DFT (r2SCAN) run on Pt₂CuAl (space group P4/mmm), neutral Al-on-Pt antisite defect, supercell size: 32 atoms finished: DOS within ~0.4 eV of EF = 0.246 states/eV per atom